DFT results

- Si-O• defect near the SiO2/Si(001) interface in interface model 4, z = 3.1 Å into amorphous SiO2, with z = 0 at interface 2: DFT-HSE06 (remark: one site in one model; shallow levels aren't counted; a metastable neutral radical may be missing) stable charge across the gap of Si -1 e
- InGaZnO4 in a low-density amorphous state at 5.53 g/cm³, O atom (of a hydroxyl; neighbours In at 2.19 Å (which has 5 O), In at 2.30 Å (6 O); H at 0.970 Å; 0.97 Å from the defect) at interstitial H (charge -1; as a hydroxyl; nearest metals In at 2.5 Å, In at 2.7 Å, Ga at 2.9 Å, In at 3.0 Å and Ga at 3.0 Å): LAK ΔSCF on r²SCAN geometries (remark: a learned potential made the glass; it may ionize in a larger cell; metals trap two of the electrons, and in HSE06 such forms are almost never as stable as charge +1; without the cell's charged background, about 0.2 eV higher per unit of positive charge) core-level O 1s binding-energy shift (relative to its element's mean in the defect-free film) 0.71 eV
- second transition state for Si–Ge bond breaking in SiGe wet etching by aqueous F⁻ (cluster model Si(OH)3-GeH3), 3 further explicit waters, etchant at 1 mol/L, associative path; at this point: Si-Ge breaks: ωB97M-V/SMD//B3LYP-D4 Si-Ge Wiberg bond order (bond to the leaving group) 0.39, intrinsic atomic orbital charge on the central Si 1.84 e, intrinsic atomic orbital charge on the leaving Ge -0.26 e
- the reaction CH2CHCH2* → CH2CHCH* + H* on Rh(111): RPBE//rev-vdW-DF2 activation barrier from the adsorbed reactant 0.68 eV
- free pair of neutral cobalt and zinc atoms, energies in the center-of-mass system, classical scattering by the repulsive branch of the lowest state identified: scalar-relativistic PBE0 (remark: not checked against measurements) momentum-transfer cross section (at 100 eV) 3.47 Å², momentum-transfer cross section (at 300 eV) 2.15 Å², momentum-transfer cross section (at 1000 eV) 1.12 Å², momentum-transfer cross section (at 3000 eV) 0.581 Å²
- ZrCl3(NH3) + Cl channel of gas-phase ZrCl4(NH3) dissociation: B2GP-PLYP-D3(BJ)//ωB97X-D3(BJ) (remark: not checked against measurements) bond dissociation energy at 0 K 4.84 eV
- RuO(CH2CHCH2)* dissociation into RuO* and CH2CHCH2* on Ru(0001): harmonic transition-state theory on optB88-vdW//rev-vdW-DF2 (remark: the same calculation in rev-vdW-DF2 missed its lab check on barriers) log10 of the forward rate constant in s⁻¹ (200 °C) 5.3, log10 of the forward rate constant in s⁻¹ (300 °C) 6.6, log10 of the forward rate constant in s⁻¹ (400 °C) 7.5, log10 of the backward rate constant in s⁻¹ (300 °C, per site at unit coverages) 7.6
- SiH3N(CH3)2* → SiH2N(CH3)2* + H* on the Si-terminated Mo3Si(110) surface: harmonic transition-state theory on RPBE//rev-vdW-DF2 log10 of the forward rate constant in s⁻¹ (200 °C) 10.3, log10 of the forward rate constant in s⁻¹ (300 °C) 10.9, log10 of the forward rate constant in s⁻¹ (400 °C) 11.3, log10 of the reaction probability per collision from the gas (300 °C) 0.0
- interstitial H at the coincidence interface of NiAl(110) with two sheets of graphene, one solute atom per 1.04 nm², matched at 9:20 surface cells, rotated by 30°, graphene strained by 0.8% and -1.2%: rev-vdW-DF2 (remark: the same calculation in r2SCAN missed its lab check; an idealized interface, with no sites tried inside the graphene) Rice-Wang change in the work of separation per solute atom (negative if embrittling) (solute on the graphene fracture surface) 1.86 eV
- GaAl7N8 (Cm), substitutional Ru on the Al site (RuAl), ordered alloy, 4-fold N-coordinated 4b site, mean host bond length 1.89 Å, pure-element chemical potentials: r²SCAN with HSE06 band edges (remark: not checked against measurements) formation energy with Fermi level in mid gap 6.58 eV, most stable charge with Fermi level in mid gap 1 e
- clean Si(001)-2×1, band of the symmetric Ge-H stretch of GeH2 bonded to Ge (one mode per cell) at the reacting site after the step Ge2H6(g) → Ge2H5* + H* (at neighbouring atoms of two dimers in one row (bare Si and bare Si)), 2.4 nm² cell: DFT-PBEsol (remark: not checked against measurements; the product may have lower forms; rough, from few k-points) infrared intensity (per cell, summed over both in-plane directions) 56 km/mol
- a C dangling bond (backed by three Si) with added OH near the interface of SiO2 on the polar faces of 4H-SiC, 1.0 Å into the 4H-SiC from interface 2, the C face, (000-1), of 4H-SiC against SiO2: HISS (remark: one site in one model; the site was built around H, so may be tight; a lower structure may be missing; not checked against measurements) passivation reaction energy (negative if exothermic) exchanging atoms with O2 molecules and H2 molecules (Fermi level at mid-gap of 4H-SiC) -2.77 eV, passivation reaction energy (negative if exothermic) from H2O, releasing 1/2 H2 (Fermi level at mid-gap of 4H-SiC) -0.01 eV
- amorphous Si3N4 surface with 4.3 NH2 nm⁻² and 4.3 NH nm⁻², MoCl5 adsorbed on a full inhibitor layer of methanesulfonic acid (bound by MeSO3H + NH2* → CH3SO3* + NH3; 3.4 per nm²), 1.16 nm² of surface per supercell: transition-state theory on optB88-vdW//r²SCAN+rVV10 (remark: not checked against measurements; one patch of a glass that a learned potential made; the slab has a lower form; with estimated vibrations) log10 of the rate constant of molecular desorption in s⁻¹ (250 °C) 11.0, log10 of the rate constant of molecular desorption in s⁻¹ (400 °C) 12.8
- alpha-GaN, substitutional Mn on the Ga site (MnGa), total magnetization (μB): 2 for q = +2, 3 for q = +1: DFT-r2SCAN (remark: such values missed their lab check) emission width at 0 K (electron capture at charge +2) 0.47 eV
- dissociation of adsorbed cyclo[C(CH2CH3)(SiCl2)CHCHCHCH] into adsorbed EtCp and SiCl2 on the Si-terminated (111) surface of CoSi2: r²SCAN+rVV10//rev-vdW-DF2 (remark: not checked against measurements) reaction energy (each species adsorbed separately) -0.22 eV
- c-In2O3, substitutional Co on the In site (CoIn), charge +1, spin 1/2, on the In site with 6 O at a mean 2.18 Å, about S6 symmetry, nucleus: O with 1 Co at 1.94 Å and 3 In at 2.22 to 2.27 Å, 1.94 Å from the atom with the most spin, mean of 6 alike: r²SCAN on HSE06 geometries quadrupole coupling eQVzz/h of ¹⁷O -5.35 MHz, net spin on the atom (in its Voronoi cell) -0.013 electrons
- dissociative ionization of gas-phase ZnCl2(AsH3) by electron impact to give ZnCl(AsH3)⁺ + Cl + 2e⁻: ωB97M-V//ωB97X-D3(BJ) (remark: not checked against measurements) thermochemical threshold energy at 0 K 10.76 eV
- clean Cu(111) surface, reaction [C4H9S]* + Hf(NO3)4 → NO3* + [C4H9S]Hf(NO3)3 at a full inhibitor layer of butanethiol (bound by BuSH → C4H9S* + ½ H2; 6.1 per nm²), 1.48 nm² of surface per supercell: optB88-vdW//r²SCAN+rVV10 (remark: not checked against measurements; a surface atom is drawn up, over an unknown barrier; an inhibitor lifts off the surface, over an unknown barrier; includes a rearrangement of the surface; the top may be a constrained point on the way into the layer) transition-state energy (relative to the separated reactants) 1.60 eV
- SiH2(NMe2)2 adsorbed on bare RuAl(110), non-dissociative adsorption, θ = 1.00 nm⁻²: r²SCAN+rVV10 (remark: at best metastable, as a reacted form is lower in r2SCAN+rVV10) deformation energy of the surface 0.37 eV, deformation energy of the adsorbate 3.11 eV, interaction energy of the deformed adsorbate and surface -5.41 eV, nonlocal dispersion term of the adsorption energy -0.76 eV
- amorphous Ga2O3, O atom (neighbours Ga at 1.85 Å (which has 5 O), Ga at 1.87 Å (4 O), Ga at 1.92 Å (5 O)), defect-free, quenched sample 3, 1 eV broadening, energy scale calibrated to ZnO's measured peak: LAK with a full core hole on r²SCAN geometries (remark: such values missed their lab check; a learned potential made the glass) onset of the O K-edge absorption (where the cross-section reaches 0.25 Mb) 532.68 eV, centroid of the O K-edge absorption (over 528 to 548 eV) 538.96 eV, peak energy of the O K-edge absorption (1st of 4 peaks) 534.4 eV, peak energy of the O K-edge absorption (2nd of 4 peaks) 537.1 eV, peak energy of the O K-edge absorption (3rd of 4 peaks) 539.1 eV, peak energy of the O K-edge absorption (4th of 4 peaks) 541.4 eV
- gas-phase DEA reaction PO2Br + e⁻ → PO2⁻ + Br: PBE0-D3(BJ)//ωB97X-D3(BJ) (remark: not checked against measurements) thermochemical threshold energy at 0 K -0.37 eV
- Tl-doped Si (Fd-3m, 3.12 at.% substitutional Tl, 1.5×10²¹ cm⁻³), periodic dopants in charge state q = 0, undoped lattice parameters from r2SCAN, w/o SOC: LAK on r²SCAN geometries (remark: not checked against measurements) Fermi level below the valence band edge 0.328 eV, Fermi level below the conduction band edge 1.160 eV
- KNa2 (P63/mmc), r2SCAN structure: DFT-PBEsol (remark: a lower, magnetic state may exist) mean Fermi velocity 7.14 ×10⁵ m/s
- Sn(NMe2)4 adsorbed on α-cristobalite SiO2(101) with 4.9 Si-CH3 per nm², coverage 0.61 per nm², reacted: split into SnC7H21N3 (with CH3 from the surface, unbound) and C2H6N (on Si), 1 Sn-N bond opened: r²SCAN+rVV10 (remark: not checked against measurements; other products may be lower) reactive adsorption energy from the gas (negative if exothermic) -1.36 eV
- the gas-phase dissociative electron attachment e⁻ + Mo(C4H6)(CO)2 → Mo(C4H6)(CO)⁻ + CO, ligand: butadiene: PBE0-D3(BJ)//ωB97X-D3(BJ) (remark: not checked against measurements; a ground state's spin is unsure) thermochemical threshold energy at 0 K 1.23 eV
- rutile TiO2–GeO2 with (100) superlattice ordering, stacking: 5/1 cation planes, applied stress: none, space group: P2/m, reference axes: ideal rutile cell: PBEsol on r²SCAN+rVV10 geometries (remark: this method missed its lab check) optical permittivity along a 6.66, optical permittivity along b 6.73, optical permittivity along c 8.19
- ZrO2:Cd (Pca2₁, 9.38% cation-site substitution, 4.69% of O sites vacant for charge balance), mechanically free, single Zr29Cd3O61 SQS, monodomain, long axis as 1, polarization as 3, sign of P taken from the fluorite reference: DFT-PBEsol (remark: not checked against measurements; the polar phase is strongly distorted) piezoelectric constant e33 0.63 C/m², piezoelectric constant e31 1.35 C/m², piezoelectric constant e32 -0.76 C/m², piezoelectric constant e15 0.42 C/m², piezoelectric constant e24 0.78 C/m²
- acid–base equilibrium [Cr(NH3)(H2O)5]³⁺ ⇌ H⁺ + [Cr(NH3)(OH)(H2O)4]²⁺ in aqueous medium: PBE0-D3(BJ)/SMD//B3LYP-D4 with 12 explicit outer waters (remark: the same calculation in ωB97M-V/SMD missed its lab check; the method's mean absolute error on like measurements is 2.2 log units) pKa at 25 °C 1.2
- ScBr3 (R-3): optB88-vdW//rev-vdW-DF2 (remark: not checked against measurements; has imaginary modes) harmonic enthalpy of formation at 298 K (from solid Sc and Br2 gas at 1 bar) -2.067 eV/atom
- amorphous indium-zinc oxide (1:3 In:Zn), In atom (with a share of the trapped electrons; neighbours O at 2.17, 2.22, 2.26 and 2.49 Å; nearest metal Zn at 3.07 Å; 3.99 Å from the defect) at interstitial H (charge -1; as a hydroxyl; nearest metals Zn at 2.2 Å, In at 2.4 Å, Zn at 2.5 Å, In at 2.6 Å and Zn at 2.6 Å): DFT-r2SCAN (remark: such values missed their lab check, which had only other elements; a learned potential made the glass; it may ionize in a larger cell; metals trap two of the electrons, and in HSE06 such forms are almost never as stable as charge +1; includes a lasting rearrangement of the glass; the sign means little, as η is near 1) quadrupole coupling C_Q of ¹¹⁵In 131 MHz, field-gradient asymmetry η 0.90
- free pair of neutral selenium and zirconium atoms, lowest state found, referenced to the free atoms: scalar-relativistic PBE0 (remark: not checked against measurements) interaction energy (2.2 Å apart) -4.988 eV
- hydroxylated m-HfO2(001) [7.6 bridging OH nm⁻², 3.8 OH nm⁻² → Cl], reaction OH(surface) + HCl(g) → Cl(surface) + H2O(g), periodic surface cell, 1.05 nm² in area: RPBE//r²SCAN+rVV10 (remark: not checked against measurements) mean reaction energy (from zero up to this coverage) -0.06 eV, mean reaction energy (from 1.9 per nm² up to this coverage) 0.06 eV